First-principles data

Within r2SCAN, 1T-vanadium(IV) sulfide is found to have a visible light transmittance of a film 200 nm thick of 0.0 %.

Within r2SCAN, palladinite (palladium monoxide) is found to have a visible light transmittance of a film 200 nm thick of 0.0 %.

Within r2SCAN, silver bismuthate (R-3c) is found to have a visible light transmittance of a film 200 nm thick of 0.0 %, a reflectivity R(λ = 633 nm) of 50 %, a localised surface plasmon Q factor (−ε1/ε2) for 633 nm light of 0.18 and a reflectance difference between polarizations at 633 nm of 4 points.

Within r2SCAN, Mo5N6 (P63/mcm) is found to have a visible light transmittance of a film 200 nm thick of 0.0 %, a reflectivity R(λ = 555 nm) of 46 %, a localised surface plasmon Q factor (−ε1/ε2) for 555 nm light of 0.00 and a reflectance difference between polarizations at 555 nm of 8 points.